DFT results

thortveitite-type indium disilicate / HSE06 with independent particles / Vd (HSE06 bands): 56.3 / electronic contribution to the relative permittivity from HSE06 bands at the independent-particle level: 2.95
Ag3LiO4 (Cmmm, #65), (100) face / DFT (r2SCAN) / vacuum work function: 4.79 eV
ZnLiRbTe2 (I-4m2, #119), temperature: 300 / r2SCAN+rVV10 / lattice contribution to the c-axis thermal conductivity at room temperature from Boltzmann transport theory at the r2SCAN level: 0.96 W/mK
beta-gold monoselenide (C2/m, #12) / hybrid DFT (HSE06) / computed E_gap: 0.00 eV [observed: band gap = 0.6 eV (α, bulk)]
CsErSiS4 (P212121) / HSEsol (remark: without LO-TO splitting) / highest Γ-point phonon frequency: 582 cm-1
Co12YB6 (R-3m, #166) / DFT (r2SCAN) / elastic shear modulus: 118 GPa / Young's modulus of elasticity: 298 GPa
chalcopyrite lithium indium telluride, (102) face / DFT (r2SCAN) / surface energy per unit area: 0.36 J/m²
CdPtCa (Pnma, #62), (210) face / DFT (r2SCAN) / vacuum work function: 3.50 eV
Mg2Ge2As3P (C2) / DFT (r2SCAN) / interband spacing to the next-higher band at the electron band edge: 0.17 eV / minimum energy spacing between the highest and second-highest valence bands near the band edge: 0.15 eV / effective hole mass mh* along the direction of smallest mass: 0.26 m_e / effective hole mass mh* along the direction of largest mass: 0.57 m_e / absolute VBM offset between spin channels: 0.00 eV / splitting between the top two valence bands at the VBM: 0.22 eV
MgLaSi2 (I41/amd, #141) / r2SCAN+rVV10 / density ρ: 4.24 g/cm^3 / decomposition energy (negative if stable): -33 meV/atom / atomisation energy per atom: 4.56 eV per atom / density of states at the Fermi level: 0.22 per eV per atom
Dy2TeSe2 (Immm, #71) / hybrid DFT (HSE06) (remark: 4f levels left out) / computed E_gap: 2.14 eV
GaCdAsS (R3m, #160), (01-18) face / DFT (r2SCAN) / surface energy per unit area: 0.58 J/m²
Hf3P (P42/n, #86), (120) face / DFT (r2SCAN) / surface energy per unit area: 2.06 J/m²
GeTe2O6 (P21/c, #14), temperature: 300 / Boltzmann equation in the hybrid HSE06 / average κL at room temperature (HSE06, BTE): 6.98 W/mK / lowest principal lattice thermal conductivity (LTC) at room temperature from an HSE06 phonon BTE calculation: 4.31 W/mK / max-to-min anisotropy ratio of the phonon thermal conductivity at room temperature from HSE06 BTE calculations: 2.49 / HSE06-BTE average phonon linewidth normalized by frequency at room temperature: 1.37 % / κC/(κP + κC) at room temperature (phonon BTE, HSE06): 3.05 %
Ag2Mg3 (I4/mmm, #139) / r2SCAN+rVV10 / spin polarization of the current (negative for minority spin): 0.00 % / root-mean-square Fermi speed ⟨v_F²⟩^(1/2): 12.69 10⁵ m/s / smallest principal plasma frequency: 7.68 eV / bulk resistivity times mean free path, ρ0λ: 10.9 10⁻¹⁶ Ω m² / ρ × λ (best axis): 10.8 10⁻¹⁶ Ω m² / ρ0λ along the worst transport axis: 11.0 10⁻¹⁶ Ω m²
Sn5Pt3Ca2 (Cmc21, #36), (021) face / DFT (r2SCAN) / surface energy per unit area: 0.85 J/m²